Calculated properties

When an In atom (bonded to 6 O; 3.49 Å from the defect) at an O vacancy holding one H (charge +1; as H on metal; the missing O was bonded to 1 In, 1 Ga and 1 Zn; nearest metals Ga at 1.7 Å, Zn at 1.8 Å, In at 2.3 Å, Zn at 3.4 Å and In at 3.5 Å) in amorphous In-Ga-Zn oxide (In:Ga:Zn = 5:1:3) is calculated with HSE06 on r2SCAN geometries (remark: such values missed their lab check, which had only other elements; a learned potential made the glass), the ¹¹⁵In C_Q is -144 MHz.

When an In atom (bonded to 6 O; to 5 O without the defect; 2.62 Å from the defect) at an O vacancy holding two H (charge 0; as two H on metals; the missing O was bonded to 2 In and 2 Ga; nearest metals In at 1.9 Å, Ga at 2.1 Å, In at 2.1 Å, Ga at 2.9 Å and Ga at 3.4 Å) in amorphous indium gallium oxide with an atomic In:Ga ratio of 2:1 is calculated with HSE06 on r2SCAN geometries (remark: such values missed their lab check, which had only other elements; a learned potential made the glass; includes a lasting rearrangement of the glass), the ¹¹⁵In C_Q is 172 MHz.